Computed values

crystal; case; functional; remark; result
Ti-doped tetragonal HfO2 (P42/nmc) with 12.5% of the cation sites substituted; lattice-matched to the polar phase's (001) plane under -2% biaxial strain, own minimum-energy orientation, cation disorder from a single Hf28Ti4O64 SQS; DFT-LDA; "not checked against measurements; the tetragonal cell is distorted, and is tetragonal only on average"; mean optical dielectric constant 5.36
the transition state of the gas-phase protolysis RhCl3 + HI → RhCl2I + HCl; singlet path; ωB97X-D3(BJ); -; "breaking Rh–Cl bond length 2.32 Å; breaking-bond Rh-Cl MBO 0.75; breaking H–I bond length 1.69 Å; breaking-bond H-I MBO 0.78; r(Rh–I) for the bond being formed 2.47 Å; MBO(Rh···I) for the bond being formed 0.95"
the reaction MoCl2* + H* → MoCl* + HCl* on Mo(321); -; harmonic transition-state theory on rev-vdW-DF2; "this method missed its lab check on barriers; the barrier may be far too high, as the path may not begin at the reactant's lowest pose; probably too high; only an estimate, as no saddle converged"; "200 °C forward rate constant per site at unit coverages, log10(k/s⁻¹) -14.3; 300 °C forward rate constant per site at unit coverages, log10(k/s⁻¹) -9.1; 400 °C forward rate constant per site at unit coverages, log10(k/s⁻¹) -5.4; log10 of the backward rate constant in site⁻¹ s⁻¹ at 300 °C and unit coverages 11.3"
non-crystalline Al2O3 with 7.2 surface OH groups per square nanometer; "reaction Mo(cht)(CO)3 → Mo(cht)(CO)2* + CO (Mo(cht)(CO)3 = tricarbonyl(cycloheptatriene)molybdenum) at a full inhibitor layer of acetic acid (bound by AcOH + OH* → C2H3O2* + H2O; 5.4 per nm²), less one molecule per cell,, 1.11 nm² supercell, gas pressure 10 Pa"; transition-state theory on rev-vdW-DF2//r²SCAN+rVV10; "not checked against measurements; a spectator ligand has slipped on or left its metal; one patch of a glass that a learned potential made; the reference layer relaxed to a lower form; the slab has a lower form; with estimated vibrations"; "base-10 logarithm of the per-site net rate in s⁻¹ at 150 °C, assuming no competing reactions -28.5; base-10 logarithm of the per-site net rate in s⁻¹ at 250 °C, assuming no competing reactions -23.5; base-10 logarithm of the per-site net rate in s⁻¹ at 350 °C, assuming no competing reactions -20.0"
gaseous SiH2(NEt2)2⁺; doublet, cation of: bis(diethylamino)silane (BDEAS); ωB97X-D3(BJ); -; "Si partial atomic charge (Hirshfeld) 0.45 e; stockholder (Hirshfeld) charge on each H atom attached solely to the central Si -0.05 e; least positive Hirshfeld charge on one diethylamido ligand 0.08 e; most positive Hirshfeld charge on one diethylamido ligand 0.56 e; integrated spin density on the Si atom (Hirshfeld partitioning) 0.03; spin population (Hirshfeld) of each terminal hydrogen attached to the central silicon 0"
low-density amorphous InGaZnO4 (5.53 g/cm³); "O atom (bonded to 1 In and 2 Ga; 1.66 Å from the defect) at interstitial H (charge -1; as a hydroxyl; nearest metals Zn at 2.4 Å, Ga at 2.4 Å, Ga at 2.5 Å, Ga at 2.6 Å and In at 2.7 Å)"; r2SCAN meta-GGA; "not checked against measurements; a learned potential made the glass; metals trap two of the electrons, and in HSE06 such forms are almost never as stable as charge +1; includes a lasting rearrangement of the glass; without the cell's charged background, about 0.2 eV higher per unit of positive charge; with the core hole its sign may differ"; "initial-state contribution to the O 1s binding energy shift from the average over O atoms in the defect-free film 0.50 eV; O 1s binding energy shift in the initial-state approximation, relative to the same atom without the defect -0.03 eV"
an extra Al atom in hydrogenated amorphous silicon nitride (SiN:H) with 20% H; charge +1, mean over cells; PBEsol on r²SCAN geometries; "not checked against measurements; the glass is a bond-switching model; may be too low, as a lower state was found; a lower path may be missing; the guest binds to a flaw of the glass in some cells"; migration barrier over 10 Å from the lowest-energy site 3.27 eV
gas-phase ion-pair formation e⁻ + SiCl3(dmp) → SiCl3⁻ + dmp⁺ (rearranged) + e⁻; dmp: 3-dimethylaminopropyl; B2GP-PLYP-D3(BJ)//ωB97X-D3(BJ); not checked against measurements; reaction threshold energy from thermochemistry at 0 K 5.97 eV
near-interface Al_Ga with added F in a-SiO2/a-InGaZnO4 (model 2); 6.4 Å from interface 1 on the amorphous InGaZnO4 side; TASK; "one site in one model; the glass itself may hold the carrier; the passivant doesn't stay bonded at the defect; includes a wider rearrangement of the stack; its depth differs with its charge; the same calculation in HSE06 missed its lab check"; "(+2/-1) charge transition level above the a-InGaZnO4 VBM 0.29 eV; (+1/-1) charge transition level above the a-InGaZnO4 VBM 0.25 eV"
zinc blende AlN with B on 12.5% of the cation sites and Y on 12.5% of the cation sites; stress-free, one quasi-random Al36B6Y6N48 cell; r²SCAN+rVV10; -; cell volume per cation 21.41 Å^3
O-vacancy defect near the interface of an amorphous HfO2 film on amorphous InGa3Zn2O8; layer: amorphous HfO2, distance from interface 2: 3.0 Å, bonded atoms: 3 Hf; HSE06 hybrid DFT; "one site in one model; one charge is only metastable; this method missed its lab check"; "E − E_V of amorphous InGa3Zn2O8 for the vertical 0 → +1 transition 2.69 eV; ionic relaxation energy in charge state +1 after a vertical transition from charge state 0 1.06 eV; mass-weighted displacement ΔQ between charge states +1 and 0 7.1 amu^½ Å"
cyclo[C(CHCH2)CHCHCHCHCH]_ads → cyclo[C(CHCH)CHCHCHCHCH]_ads + H_ads at the ruthenium (0001) surface; -; rev-vdW-DF2; not checked against measurements; ΔE_r (each adsorbed species calculated separately) -0.22 eV